{"formula": "the gas-phase reaction TaH3 → TaH2 + H", "xc": "r2SCAN-D4//PBE0-D3(BJ)", "remark": "not checked against measurements; spin-orbit coupling is treated only roughly", "bond dissociation energy at 298 K (as an enthalpy) [kJ mol⁻¹]": 304.5}
{"formula": "gas-phase reaction Hf(MeCp)I3 → Hf(MeCp)I2 + I", "xc": "r2SCAN-D4//PBE0-D3(BJ)", "remark": "not checked against measurements", "bond dissociation energy at 298 K (as an enthalpy) [kJ mol⁻¹]": 331.0}
{"formula": "gas-phase reaction SeHCl → SeCl + H", "xc": "ωB97M(2)//PBE0-D3(BJ)", "bond dissociation energy at 298 K (as an enthalpy) [kJ mol⁻¹]": 299.3}
{"formula": "gas-phase reaction WO → W + O", "xc": "CCSD(T)//PBE0-D3(BJ)", "remark": "not checked against measurements; spin-orbit coupling is treated only roughly; a ground state's spin is unsure", "bond dissociation energy at 298 K (as an enthalpy) [kJ mol⁻¹]": 708.9}
{"formula": "gas-phase reaction SiMe3Cl → SiMe2Cl + Me", "xc": "r2SCAN-D4//PBE0-D3(BJ)", "bond dissociation energy at 298 K (as an enthalpy) [kJ mol⁻¹]": 358.8}
{"formula": "gas-phase reaction Ti(MeCp)I3 → Ti(MeCp)I2 + I", "xc": "ωB97M-V//PBE0-D3(BJ)", "remark": "unsure, as CCSD(T) disagrees", "bond dissociation energy at 298 K (as an enthalpy) [kJ mol⁻¹]": 177.9, "reaction free energy at 298 K and 1 bar [kJ mol⁻¹]": 132, "reaction free energy at 500 K and 1 bar [kJ mol⁻¹]": 101, "reaction free energy at 700 K and 1 bar [kJ mol⁻¹]": 69}
{"formula": "gas-phase reaction LaCp2(OEt) → LaCp2 + OEt", "xc": "ωB97M-V//PBE0-D3(BJ)", "remark": "not checked against measurements", "bond dissociation energy at 298 K (as an enthalpy) [kJ mol⁻¹]": 474.4, "reaction free energy at 298 K and 1 bar [kJ mol⁻¹]": 429, "reaction free energy at 500 K and 1 bar [kJ mol⁻¹]": 396, "reaction free energy at 700 K and 1 bar [kJ mol⁻¹]": 362}
{"formula": "gas-phase reaction LaCl3(py) → LaCl3 + pyridine", "case": "py: pyridine", "xc": "r2SCAN-D4//PBE0-D3(BJ)", "remark": "not checked against measurements", "bond dissociation energy at 298 K (as an enthalpy) [kJ mol⁻¹]": 124.3}
{"formula": "gas-phase reaction Pd(allyl)2 → Pd(allyl) + allyl", "xc": "ωB97M-V//PBE0-D3(BJ)", "remark": "not checked against measurements; unsure, as CCSD(T) disagrees", "bond dissociation energy at 298 K (as an enthalpy) [kJ mol⁻¹]": 285.1, "reaction free energy at 298 K and 1 bar [kJ mol⁻¹]": 223, "reaction free energy at 500 K and 1 bar [kJ mol⁻¹]": 181, "reaction free energy at 700 K and 1 bar [kJ mol⁻¹]": 139}
{"formula": "gas-phase reaction InF3 → InF2 + F", "xc": "CCSD(T)//PBE0-D3(BJ)", "remark": "not checked against measurements", "bond dissociation energy at 298 K (as an enthalpy) [kJ mol⁻¹]": 424.9}
{"formula": "gas-phase reaction Cu(nacnac)(CO) → Cu(nacnac) + CO", "case": "nacnac: N,N'-dimethyl-2,4-pentanediiminato", "xc": "CCSD(T)//PBE0-D3(BJ)", "bond dissociation energy at 298 K (as an enthalpy) [kJ mol⁻¹]": 126.0}
{"formula": "gas-phase reaction InHF2 → InHF + F", "xc": "r2SCAN-D4//PBE0-D3(BJ)", "remark": "not checked against measurements", "bond dissociation energy at 298 K (as an enthalpy) [kJ mol⁻¹]": 459.0}